Crystal; Symmetry; System; Theory; Remark; Result
Ga4AlPSb4 (100) surface; Imm2; t_film = 8.5 Å; hybrid DFT (HSE06); -; calculated energy band gap 0.97 eV
V8Al; I4/mmm; (110) surface, 18.9 Å film; DFT (r2SCAN); -; workfunction 4.78 eV
iridium indium oxide (IrInO4); I41md; (110)-oriented surface, t_film = 4.6 Å; DFT-PBEsol; -; electron affinity χ 6.13 eV
cadmium mercury zinc telluride (Cd4HgZnTe6); R3; neutral Te_i, pure-element reservoirs, 24-atom supercell; r2SCAN-L; doubtful: it includes the strain energy of another functional's geometry; E_f 1.64 eV
beryllium zinc sulfide (BeZnS2); -; (010)-oriented slab, approximately 12 Å in thickness, {10-10}-oriented in the parent hexagonal frame, selenium in place of the outermost sulfur; DFT (r2SCAN); -; IP 5.84 eV
magnesium cadmium zinc oxide (Mg3Cd2Zn3O8); Pm; neutral V_Cd (site 2 of 2), supercell size: 32 atoms; DFT (r2SCAN); -; "total magnetization of the cell 2 μ_B; highest spin magnetic moment among all atomic sites 0.672 μ_B"
MgAgBi; P4/nmm; (001) surface, 13.7 Å film; DFT (r2SCAN); doubtful; workfunction 3.70 eV
Ir-Rh-Co compound Ir5Rh2Co7; P3m1; Pt_Co (site 6 of 7), 14.3% Pt-doped; DFT-PBEsol; doubtful; total magnetization of the cell 11.31 μ_B